- alpha-quartz silicon dioxide (space group P3₂21, no. 154), Hf–P complex (HfSi–PSi), charge +1, C1 symmetry: r2SCAN mean separation of the defect's phosphorus atom from 4 neighbouring oxygen atoms 1.530 Å, total spin magnetic moment 0 Bohr magnetons
- monoclinic HfO2 (space group P21/c), P on Hf's site, charge +1, C1 symmetry: HSE06 at r²SCAN's lattice mean separation of the defect's phosphorus atom from 4 neighbouring oxygen atoms 1.558 Å
- wurtzite ZnO (space group P63mc), P on Zn's site, charge +3, C3v symmetry: RPBE at r²SCAN's lattice (remark: further local modes may be missing) mean separation of the defect's phosphorus atom from 4 neighbouring oxygen atoms 1.580 Å
- hafnium orthosilicate (space group I4₁/amd, no. 141), P–vacancy complex (PSi–VHf), charge -1, C1 symmetry: PBEsol at r²SCAN's lattice (remark: further local modes may be missing) mean separation of the defect's phosphorus atom from 4 neighbouring oxygen atoms 1.551 Å, length of the defect's O-O bond 1.476 Å